Computed values

Crystal & Symmetry & System & Method & Remark & Result \\
\hline
Si(100)(2×1)-H, one H atop each dimer atom & - & etch step (*Si)2(*SiH)SiH + F2(g) → (*Si)2SiHF + *SiHF (F2 breaking the Si-Si dimer bond; doped with As; As in place of a subsurface Si, two bonds from the site), 1.18 nm² cell & r2SCAN+rVV10 & - & ZPE(product) − ZPE(separated reactants) 0.08 eV \\
gas-phase addition reaction of MoOCl3 with HCl giving Mo(OH)Cl4 & - & - & PW6B95-D3(BJ)//ωB97X-D3(BJ) & not checked against measurements & ΔH_rxn at 298 K 1.1 kJ mol⁻¹ \\
SiO2 & P3121, no. 152 & α-quartz structure, in compression along [2-1-10], other stresses relaxed & DFT (r2SCAN) & - & Si-O bond length (most elongated or least shortened bond) under a compressive strain of 0% 1.617 Å; Si-O bond length (most elongated or least shortened bond) under a compressive strain of 0.8% 1.617 Å; Si-O bond length (most elongated or least shortened bond) under a compressive strain of 2% 1.617 Å; Si-O bond length (most elongated or least shortened bond) under a compressive strain of 4% 1.618 Å; Si-O bond length (most elongated or least shortened bond) under a compressive strain of 6% 1.619 Å; Si-O bond length (most elongated or least shortened bond) under a compressive strain of 8% 1.621 Å \\
AlN (aluminum nitride) & - & substitutional phosphorus on the aluminum site (PAl), charge -2, P relaxed off the site, no free-carrier scattering, 1e20 defects/cm³ & r2SCAN + T-matrix and Boltzmann transport & this method missed its lab check on dopants that give free carriers & mode-averaged phonon scattering rate at 2 THz due solely to defect-induced mass disorder 0.0025 ns⁻¹; mode-averaged phonon scattering rate at 3 THz due solely to defect-induced mass disorder 0.014 ns⁻¹; mode-averaged phonon scattering rate at 4 THz due solely to defect-induced mass disorder 0.047 ns⁻¹; mode-averaged phonon scattering rate at 6 THz due solely to defect-induced mass disorder 0.37 ns⁻¹; mode-averaged phonon scattering rate at 8 THz due solely to defect-induced mass disorder 2.5 ns⁻¹; mode-averaged phonon scattering rate at 12 THz due solely to defect-induced mass disorder 2.9 ns⁻¹ \\
atomic Cl adsorbed on bare amorphous InGaZnO4 & - & coverage 0.86 per nm² & rev-vdW-DF2//r2SCAN+rVV10 & not checked against measurements; the gap nearly closes, so it's sensitive to the cell and method; one small patch, and a learned potential made the glass & adsorption energy E_ads (negative = exothermic) -1.99 eV; adsorption energy relative to ½ Cl2 -0.57 eV \\
one cobalt atom adsorbed on a 1T-phase HfS2 monolayer & - & - & DFT-PBEsol & the same calculation in r2SCAN+rVV10 missed its lab check on barriers & activation energy for adatom hopping along the easiest direction 1.217 eV \\
wurtzite BeO & - & substitutional carbon on the beryllium site (CBe), charge -4, C relaxed off the site, like an interstitial beside a vacancy, no free-carrier scattering, 1e20 defects/cm³, averaged over directions & PBEsol (partly with r2SCAN force constants) + T-matrix and Boltzmann transport & the same calculation in r2SCAN missed its lab check on dopants that give free carriers; the defect's scattering is probably a little low & κph at room temperature for a 20 nm phonon-boundary scattering length 31.1 W/mK; κph at room temperature for a 100 nm phonon-boundary scattering length 51.2 W/mK; κph at room temperature for a 1000 nm phonon-boundary scattering length 71.2 W/mK \\
BP & F-43m & 30° Shockley partial, Burgers vector 1/6⟨112⟩, line along ⟨110⟩, glide plane (111), core structure: shuffle set, without the glide set's core column, dipole array with cores 15 Å apart & DFT (r2SCAN) & not checked against measurements & dislocation core energy per unit length (core radius rc = b), average of the B and P cores 0.946 eV/Å; total energy per unit length of dislocation line, E_core + Eel + ESF, B/P core average 1.501 eV/Å; prelogarithmic energy factor 0.300 eV/Å; volume change per unit dislocation length, B/P core average 3.0 Å³/Å \\